First-principles data

| Crystal | Symmetry | Case | Method | Result |
|---|---|---|---|---|
| NbPtGe (0 0 1) | No. 62 | d$_{slab}$ = 3.7 Å | HSE06 | N(E) within ~0.2 eV of E$_F$ 0.517 states/eV per atom |
| Co2Pt2Cu3 | C2/m | (001) surface, 11.9 Å film | PBEsol | N(E) within ~0.2 eV of E$_F$ 0.993 states/eV per atom; degree of spin polarisation around E$_F$ -60.42 %; highest spin moment of any atom 1.859 Bohr magnetons |
| Ti$_3$CN$_2$ (1 0 0) | No. 129 | d$_{slab}$ = 9.0 Å | HSE06 | N(E) within ~0.2 eV of E$_F$ 0.297 states/eV per atom |
| CuFe$_2$S$_3$ (0 1 0) | No. 62 | d$_{slab}$ = 9.6 Å | LDA | N(E) within ~0.2 eV of E$_F$ 0.769 states/eV per atom |
| CuGeP$_2$ (1 1 0) | No. 122 | d$_{slab}$ = 5.6 Å | HSE06 | N(E) within ~0.2 eV of E$_F$ 0.471 states/eV per atom |
| RuTlTeO$_6$ (11-20) | No. 149 | d$_{slab}$ = 7.9 Å | r²SCAN | N(E) within ~0.2 eV of E$_F$ 0.144 states/eV per atom; degree of spin polarisation around E$_F$ -87.77 %; highest spin moment of any atom 1.733 Bohr magnetons |
| Ti5V3C2N2 | Cm | (010) surface, 3.4 Å film | HSE06 | N(E) within ~0.2 eV of E$_F$ 0.626 states/eV per atom |
| HfNbSn (0 0 1) | No. 139 | d$_{slab}$ = 15.2 Å | r²SCAN | N(E) within ~0.2 eV of E$_F$ 0.429 states/eV per atom |
| Heusler YAg$_2$In (1 1 0) | - | d$_{slab}$ = 9.7 Å | r2SCAN+rVV10 | N(E) within ~0.2 eV of E$_F$ 0.538 states/eV per atom |
| niobium disulphide | No. 160 | - | rVV10 | N(E) within ~0.2 eV of E$_F$ 0.705 states/eV per atom |
| Sc3Ir2Sn | P4/mmm | (110) surface, 8.8 Å film | r²SCAN | N(E) within ~0.2 eV of E$_F$ 0.613 states/eV per atom |
| IrRhGe4 | I41/amd | (110) surface, 4.2 Å film | r²SCAN | N(E) within ~0.2 eV of E$_F$ 0.439 states/eV per atom |
| Fe$_5$Ni$_6$Ge (0 0 1) | No. 71 | d$_{slab}$ = 15.7 Å | HSE06 | N(E) within ~0.2 eV of E$_F$ 0.316 states/eV per atom |
| ScTiIrNi (1 1 0) | No. 216 | d$_{slab}$ = 8.8 Å | r²SCAN | N(E) within ~0.2 eV of E$_F$ 0.737 states/eV per atom |
| CoCu3Sn6 | P21/c | (001) surface, 18.2 Å film | r²SCAN | N(E) within ~0.2 eV of E$_F$ 0.441 states/eV per atom |
| BaPtSi3 | I4mm | (100) surface, 6.6 Å film | r²SCAN | N(E) within ~0.2 eV of E$_F$ 0.488 states/eV per atom |